First-principles data

GGA-PBE run on Hf2TiC2N [#156], keeping the Hf2ZrC2N lattice finished: mean nearest-neighbour (NN) spacing = 2.291 Å, mean distance between the titanium site and the 6 closest atoms = 2.281 Å
PBE+D3(BJ) run on 2H-tin disulfide [#164], under biaxial strain of +1.6% in the (0001) plane, other dimensions fixed finished: mean nearest-neighbour (NN) spacing = 2.601 Å, minimum first-shell distance around Sn = 2.601 Å, largest Sn–ligand distance in the first coordination shell = 2.601 Å
GGA-PBEsol run on ZnSnBr6, ultrathin sheet, biaxially strained in plane by +4% finished: mean nearest-neighbour (NN) spacing = 2.634 Å, out-of-plane distance between the outermost atoms = 2.984 Å, minimum first-shell distance around Sn = 2.643 Å, largest Sn–ligand distance in the first coordination shell = 2.643 Å
GGA-PBE run on Sr2HfSnO6 [#123], keeping the Sr2TiSnO6 lattice finished: mean nearest-neighbour (NN) spacing = 2.176 Å, mean distance between the hafnium site and the 6 closest atoms = 2.018 Å
GGA-PBEsol run on Hg3SSe2 [#119], keeping the Cd3SSe2 lattice finished: mean nearest-neighbour (NN) spacing = 2.585 Å, mean distance between the mercury site and the 4 closest atoms = 2.600 Å
PBE+D3(BJ) run on MoPBr [#187], keeping the MoAsBr lattice finished: mean nearest-neighbour (NN) spacing = 2.561 Å, mean distance between the phosphorus site and the 3 closest atoms = 2.473 Å
GGA-PBE run on PdCu3 [#221], keeping the AuCu3 lattice finished: mean nearest-neighbour (NN) spacing = 2.684 Å, mean distance between the palladium site and the 12 closest atoms = 2.684 Å
r²SCAN run on Sc3GaN4 [#123], +3.6% shear deformation between [100] and [001] finished: mean nearest-neighbour (NN) spacing = 2.168 Å, minimum first-shell distance around Ga = 2.151 Å, largest Ga–ligand distance in the first coordination shell = 2.228 Å
GGA-PBE run on HfZr3O8 [#115], uniaxially strained by -3% along [001], zero transverse strain finished: mean nearest-neighbour (NN) spacing = 2.086 Å, minimum first-shell distance around O = 2.082 Å, largest O–ligand distance in the first coordination shell = 2.088 Å
GGA-PBE run on MnFeNi [#107], uniaxially strained by +2.25% along [001], zero transverse strain (remark: not the ground state) finished: mean nearest-neighbour (NN) spacing = 2.445 Å, minimum first-shell distance around Ni = 2.445 Å, largest Ni–ligand distance in the first coordination shell = 2.568 Å
r2SCAN+D3(BJ) run on orthorhombic antimony triselenide, under biaxial strain of -2.25% in the (100) plane, other dimensions fixed finished: mean nearest-neighbour (NN) spacing = 2.653 Å, minimum first-shell distance around Sb = 2.610 Å, largest Sb–ligand distance in the first coordination shell = 2.985 Å
GGA-PBE run on Hf2TiTaN4 [#10], keeping the Hf2TiVN4 lattice finished: mean nearest-neighbour (NN) spacing = 2.179 Å, mean distance between the tantalum site and the 6 closest atoms = 2.190 Å